formula & space group & system & functional & remark & total magnetic moment per atom [μB/atom] \\
\hline
β-CrPO4 & Cmcm & +3% biaxial strain in the (001) plane, other dimensions held & rSCAN & not the ground state & 0.50 \\
orthorhombic MnHg$_2$Sn$_2$ & Fmmm & - & PBE & - & 0.18 \\
trigonal HfVSe$_4$ & P$\bar{3}$m1 & (0001) plane strained biaxially by -1% & PBE & - & 0.18 \\
orthorhombic MnSnBi & Fmmm & -2.25% biaxial strain parallel to (010), zero out-of-plane strain & WC & - & 0.96 \\
tetragonal LaYCr$_2$O$_6$ & P4/mmm & - & PBE & not the ground state & 0.60 \\
monoclinic MnFe$_3$B$_4$ & Pm & - & WC & - & 0.71 \\
rhombohedral CrMoN$_2$ & R$\bar{3}$m & with the lattice vectors of CrNbN$_2$ & LAK & - & 0.65 \\
orthorhombic Fe$_2$IrPd$_2$Ni$_3$ & Pmm2 & - & PBE & - & 1.17 \\
tetragonal Sr$_2$TiCoO$_6$ & P4/mmm & ε_[001] = +3%, uniaxial & LDA & doubtful: the k-mesh, or the interpolation on it, may be too coarse & 0.17 \\
FeScO3 & R32 & - & PBEsol+U & - & 0.00 \\
Mn2YSbO6 & R3 & - & r2SCAN & - & 0.00 \\
orthorhombic MoFe$_2$B$_4$ & Immm & ε_[001] = -1.5%, uniaxial & LDA (VWN) & - & 0.18 \\